Compound, Symmetry, Functional, Formation enthalpy [eV/atom]
BeCo2Fe3, #123, DFT (r2SCAN), -0.13
Cu4BiO3, #2, r²SCAN+rVV10, -0.66
Ga2Mg2S5, #164, r²SCAN+rVV10, -1.22
BiCu2InTe4, I-4, r²SCAN+rVV10, -0.17
Cr2PdRb2Te4, #69, HSEsol, -0.76
AlInCo2O6, #5, r²SCAN+U, -1.88
Bi5Sn3Sc, #156, r²SCAN+rVV10, -0.16
FeCuLa2O6, #14, hybrid DFT (HSE06), -2.38
Mg14ZnFeO16, Pmmm, r²SCAN+U, -2.85
NiCuLa2O5, #15, r²SCAN+U, -2.52
AlCu5O3S, #164, r²SCAN+rVV10, -1.06
chalcopyrite SnMgP2, -, r²SCAN+rVV10, -0.41